DFT results

Q: What does HSE06 ΔSCF on r2SCAN geometries give for the Cl-Si pair (Cl(C)–Si(C)) in 4H-carborundum [P6_3mc, hexagonal] (4H polytype, charge +1, on the C site with 4 Si at 1.88 to 1.90 Å and the C site with 4 Si at 1.89 Å, atom: Cl with 4 Si at 2.23 to 2.65 Å, part of the defect) (remark: such values missed their lab check, which had only other elements)?
A: The core-level Cl 2p binding-energy shift (relative to Cl on C's site at charge +3) is -1.20 eV.